DFT results

According to ωB97M-V//r2SCAN+rVV10, the reaction [I]* + HfCp(NMe2)3 → NMe2* + [I]Hf(C5H5)(NMe2)2 (HfCp(NMe2)3 = (cyclopentadienyl)tris(dimethylamido)hafnium) at a full inhibitor layer of iodoethane (bound by EtI → C2H5* + I*; 1.7 per nm²), less one molecule per cell, on amorphous HfO2 with 6.7×10¹⁴ OH/cm² (surface cell area 1.19 nm²) (remark: not checked against measurements; one patch of a glass that a learned potential made) has a TS energy relative to separated reactants of 0.25 eV and an activation energy from the adsorbed state of 1.78 eV.
According to r2SCAN meta-GGA, a C atom occupying an O lattice site in α-quartz SiO2 (charge -2, C1 symmetry, atom: the defect's C, with 3 Si as neighbours) has a largest eigenvalue of the on-site force-constant matrix (all other atoms held fixed) of 46.5 eV/Å², an on-site force constant along the intermediate principal axis (all other atoms fixed) of 39.4 eV/Å² and a lowest eigenvalue of the single-atom Hessian (all other atoms frozen) of 7.17 eV/Å².
At the r2SCAN-D4//ωB97X-D3(BJ) level, the gas-phase ion-pair formation e⁻ + SiCl3(OiPr) → SiCl3⁻ + OiPr⁺ (rearranged) + e⁻ (remark: not checked against measurements) shows a thermochemical threshold at 0 K of 7.76 eV.
According to r2SCAN+rVV10, the reaction N2H4 → NH2* + NH2* (dissociative adsorption) on bare Ru(0001) surface (1.01 nm² supercell) (remark: not checked against measurements) has an E_ads of the unreacted molecule (negative = bound) of -1.89 eV and a product energy referenced to the separated reactants of -3.60 eV.